DFT-r2SCAN predicts that an O atom (bonded to 3 In and 1 Zn; 2.86 Å from the defect) at interstitial H (charge +1; as a hydroxyl; nearest metals Zn at 2.3 Å, Zn at 2.4 Å, Zn at 2.6 Å, Zn at 2.6 Å and Zn at 2.6 Å) in amorphous In-Zn mixed oxide with a molar In-to-Zn ratio of 1:2 (remark: such values missed their lab check; a learned potential made the glass; the sign means little, as η is near 1) has an electric quadrupole coupling constant C_Q of the O-17 nucleus of -2.28 MHz and an EFG asymmetry parameter η of 0.93.
PBEsol on r2SCAN geometries gives vacancy-mediated migration of Cd in ZrN in Fm-3m (on N's site, paired with a vacancy of N) (remark: the same calculation in r2SCAN missed its lab check) an activation energy of diffusion at a fixed vacancy concentration of 3.36 eV.
DFT-HSE06 predicts that Zr on In's site in zinc-blende InP in F-43m (in its lowest form at each charge) has a relaxation volume at charge +1, Fermi level at the top of the valence band of 3.5 Å^3, a relaxation volume of the defect with charge +1, electron chemical potential at the CBM of 17.7 Å^3, a strain derivative of the defect formation energy, dE_f/dε, for biaxial tension in the (001) plane, q = +1, E_F at the VBM of -14 meV/% and a linear coefficient of E_f(ε) for uniaxial stress in the [110] direction, ε > 0 in tension, charge state +1, ε_F at the VBM of -7 meV/%.
DFT-HSE06 gives Pd on Dy's site in Dy2O3 in Ia-3 (on the 8a site with 6 O neighbours at a mean 2.28 Å) (remark: a further charge may be stable) a lowest thermodynamically stable charge state of -3 e.
DFT-r2SCAN predicts that an O atom (neighbours Ga at 1.83 Å (which has 4 O), In at 2.06 Å (5 O), In at 2.11 Å (5 O); 2.66 Å from the defect) at an O vacancy (charge +2; the missing O was bonded to 2 In and 1 Ga; nearest metals In at 2.3 Å, Ga at 2.6 Å, In at 2.8 Å, Zn at 3.0 Å and In at 3.8 Å) in amorphous In-Ga-Zn oxide (In:Ga:Zn = 4:1:1) (remark: not checked against measurements; a learned potential made the glass; without the cell's charged background, about 0.2 eV higher per unit of positive charge; with the core hole its sign may differ) has an initial-state ΔBE(O 1s) vs. the O mean in the defect-free film of 0.08 eV and an initial-state contribution to the O 1s binding energy shift, referenced to the same atom with no defect present of 0.63 eV.
r2SCAN on r2SCAN+rVV10 geometries gives intact adsorbed dicobalt hexacarbonyl tert-butylacetylene on clean (111) surface of iridium (coverage 0.63 per nm²) (remark: partly dissociated, with a bond stretched by over 18%; at best metastable, as a reacted form is lower) an adsorbate-modified work function of 5.52 eV.
rev-vdW-DF2 predicts that a 5-atom Mo cluster on bare Si(100), with buckled dimers (p(2×2)) (lowest form found, unreacted with the surface) (remark: the same calculation in r2SCAN+rVV10 missed its lab check; an atom lies within the surface; the intact adatom is only metastable; rests on an intact structure that is metastable against reacting with the surface; a cluster reacted with the surface in this method; the flat form isn't level) has a per-atom dissociation energy of the supported cluster into isolated adatoms of 0.49 eV.
rev-vdW-DF2 gives the reaction ZrCpCl2* → ZrCpCl* + Cl* on Al-terminated D023-ZrAl3(110) a transition-state Zr–Cl bond length for the bond being broken of 3.45 Å, a ν‡ (magnitude of the imaginary frequency, fixed slab) of 79 cm-1, a net charge on the adsorbate at the saddle point (Bader partitioning) of -0.76 e and a zero-point energy correction to the forward activation energy of -0.02 eV.
r2SCAN+rVV10 gives the band of the W-C stretch of C bonded to O and W (2 modes per cell) at the reacting site before the step W(CO)5* → W(CO)4* + CO* (earlier: W(CO)6 dissociates at its bond to CO) on bare Ru(0001) (1.0 nm² cell) (remark: such values missed their lab check in r2SCAN+rVV10) a harmonic vibrational frequency (intensity-weighted average) of 402 cm-1.
DFT-r2SCAN predicts that an O atom (bonded to 2 Ga and 1 Zn; 3.33 Å from the defect) at interstitial H (charge +1; as a hydroxyl; nearest metals Ga at 2.4 Å, Zn at 2.5 Å, In at 2.6 Å, In at 3.1 Å and Zn at 3.1 Å) in amorphous InGaZnO4 (cooled at 3 K/ps) (remark: not checked against measurements; a learned potential made the glass; without the cell's charged background, about 0.2 eV higher per unit of positive charge; with the core hole its sign may differ) has an initial-state ΔBE(O 1s) vs. the O mean in the defect-free film of 0.84 eV and an initial-state contribution to the O 1s binding energy shift, referenced to the same atom with no defect present of 0.06 eV.
DFT-r2SCAN gives rhombohedral InGaZnO4 (R3m) with Ta substituting for 11.1% of the Ga (1.4×10²¹ dopants per cm³) (crystal with Ga and Zn in separate layers, periodic array of neutral dopants, at the undoped r2SCAN lattice, site symmetry m, no spin-orbit coupling) (remark: the same calculation in HSE06 missed its lab check; another form is close in energy, and other methods may prefer it) a calculated doping-induced band gap change between the host-like band edges of 0.075 eV.
r2SCAN + harmonic transition-state theory predicts that a C dangling bond (three Si back bonds) near the interface of SiO2 with the polar faces of 4H-SiC (0.8 Å into the 4H-SiC from interface 2, the C face, (000-1), of 4H-SiC against SiO2, total charge 0, reaction: C-H → bare C + H on a nearby anion) (remark: one path at one site in one model; the products have a lower arrangement; only H's modes are counted; no tunnelling; the same calculation in HSE06 missed its lab check) has a KIE (k_H/k_D) of the reverse reaction at 125 °C of 1.3 and a KIE (k_H/k_D) of the reverse reaction at 400 °C of 1.3.
harmonic transition-state theory on optB88-vdW//rev-vdW-DF2 gives the reaction SiH3N(CH3)2* → SiH2N(CH3)2* + H* on Si-terminated NbSi2(10-12) precovered with 3.9 CH3O per nm² (1.53 nm² cell) (remark: the same calculation in rev-vdW-DF2 missed its lab check on clean surfaces' barriers; an adsorbed state may be short-lived; the layer rearranges into a higher form than its reference, and a lower one may exist; may be too fast, as any rise to the separated fragments isn't counted) a log10 of the forward rate constant in s⁻¹ at 200 °C of 11.0, a log10 of the forward rate constant in s⁻¹ at 300 °C of 11.4 and a log10 of the forward rate constant in s⁻¹ at 400 °C of 11.7.
r2SCAN molecular dynamics predicts that one impact of a neutral 25 eV Cl atom on adsorbate-free TiN(100) (incident along the normal, on a line that passes 1.08 Å from N at the top and 1.12 Å from Ti 0.2 Å below the top, slab at 0 K, depths below the host's highest atom, negative above it) (remark: the total energy wasn't well conserved; one trajectory, not a mean) has a total kinetic energy of the slab atoms after 41.5 fs of 11.94 eV, a total kinetic energy of the slab atoms after 63.1 fs of 7.21 eV, a total kinetic energy of the slab atoms after 98.7 fs of 10.05 eV, a total kinetic energy of the slab atoms after 128.5 fs of 12.74 eV, a total kinetic energy of the slab atoms after 144.7 fs of 12.43 eV and a total kinetic energy of the slab atoms after 183.3 fs of 9.04 eV.
DD-RSH-CAM gives Bi substituting for Te (Bi_Te) in ZnTe (remark: this method missed its lab check) a highest stable charge q of 1 e and a lowest thermodynamically stable charge state of -1 e.
DFT-HSE06 predicts that Mn substituting for B (Mn_B) in c-BN (net spin 1 μB at charge +1 and 2 μB at charge 0, in a metastable form at charge 0) (remark: a lower electronic state was found; such energies were too low in their lab check) has a vertical emission energy for radiative electron capture at charge state +1 of 2.85 eV, a vertical optical transition energy for electron ionization at q = 0 of 4.16 eV, a classical (Franck-Condon) emission energy for radiative hole capture at charge 0 of 1.63 eV and a vertical hole photoionization energy of the defect in charge state +1 of 2.93 eV.
HSE06 ΔSCF on r2SCAN+rVV10 geometries gives an F atom (bonded to Al of the surface; accepting an H bond from O) of reacted HF (split into F (on Al) and H2O (with OH from the slab, with no bond to the surface)) on α-Al2O3(0001) after hydroxylation, with 5.1 OH/nm² in terminal and 5.1 OH/nm² in bridging positions (coverage 0.73 per nm²) (remark: not checked against measurements; other products may be lower) a F 1s XPS chemical shift referenced to the F atom bonded to H in the free HF molecule of -3.33 eV.
LAK on r2SCAN geometries predicts that an O atom (bonded to 2 In and 1 Ga; 2.71 Å from the defect) at an O vacancy holding one H (charge -1; as H on metal; the missing O was bonded to 3 In and 1 Ga; nearest metals Ga at 1.8 Å, In at 2.2 Å, In at 2.4 Å, In at 2.7 Å and Ga at 2.8 Å) in amorphous In-Ga mixed oxide with a molar In-to-Ga ratio of 1:2 (remark: such values missed their lab check; a learned potential made the glass; metals trap two of the electrons, and in HSE06 such forms are almost never as stable as charge +1; includes a lasting rearrangement of the glass) has an electric quadrupole coupling constant C_Q of the O-17 nucleus of 4.84 MHz.
r2SCAN on HSE06 geometries predicts that Ti on a lattice site (Ti_C) in diamond (C) (charge +1, spin 1/2, about C1 symmetry, nucleus: C with 4 C at 1.48 to 1.57 Å, 2.68 Å from the atom with the most spin) has an atomic spin population (Voronoi partitioning) of 0.004 electrons.
HSE06-D3(BJ)//r2SCAN+rVV10 with a ωB97M-V cluster correction predicts that the etch step (*O)SiF3 + HCl(g) + NH3(g) → *OH + NH3(g) + SiClF3(g) (HCl breaking the last Si-O back bond, with NH3 as the proton's relay; once the site has reacted with 2 HF) on OH-terminated SiO2(101) (α-cristobalite, single silanols, 4.9 OH nm⁻²) (1.63 nm² cell) (remark: not checked against measurements; a proton is already shared or passed in the adsorbed state) has a co-adsorption energy of the two reactant molecules (negative if bound) of -1.87 eV.
B3LYP-D4/C-PCM gives the fourth transition state in the aqueous cleavage of the Si-O bond of SiF3-OSi(OH)3 (a cluster model of SiO2) by water (helped by F⁻) (3 further explicit waters, etchant at 1 mol/L, associative path; at this point: Si-O breaks) a d(Si–O) for the bond to the leaving group of 2.731 Å and an imag. freq. (abs. value) of 33 cm-1.
DFT-HSE06 gives polar orthorhombic (Pca21) Hf0.5Zr0.5O2 with Sr on 3.12% of the cation sites and W on 3.12% of the cation sites (stress-free, one quasi-random Hf15Zr15SrWO64 cell, single domain, axis 1 the long one and 3 along the polarization as counted from fluorite) (remark: not checked against measurements) a piezoelectric stress coefficient e33 of -1.65 C/m2, a piezoelectric stress coefficient e31 of -2.90 C/m2, a piezoelectric stress coefficient e32 of -1.81 C/m2, a piezoelectric stress coefficient e15 of -0.45 C/m2 and a piezoelectric stress coefficient e24 of 0.56 C/m2.
r2SCAN ΔSCF predicts that the Zn-H pair (Zn_Ga–H_i) in GaP (charge 0, atom: P with 1 Zn at 2.29 Å and 3 Ga at 2.34 to 2.35 Å, 2.3 Å from the defect) (remark: such values missed their lab check, which had only other elements; one k-point can split like atoms by about 0.3 eV) has an E_B(P 2p) − E_B(P 2p, perfect crystal) of -0.21 eV, a P 2p BE shift due to initial-state effects, relative to the perfect lattice of -0.25 eV and a screening contribution to the P 2p binding-energy shift with respect to the pristine crystal of 0.04 eV.
DFT-HSE06 predicts that the S-decorated V_O near the interface between Al2O3 and cation-terminated In0.5Ga0.5As(001) (0.1 Å into the In0.5Ga0.5As from interface 1, the upper cation-terminated (001) face of In0.5Ga0.5As against Al2O3) (remark: one site in one model; includes a wider rearrangement of the stack; not checked against measurements) has a passivation reaction energy (negative if exothermic) exchanging atoms with orthorhombic S8 (Fermi level at mid-gap of In0.5Ga0.5As) of -0.60 eV and a passivation reaction energy (negative if exothermic) from H2S, releasing H2 (Fermi level at mid-gap of In0.5Ga0.5As) of -0.18 eV.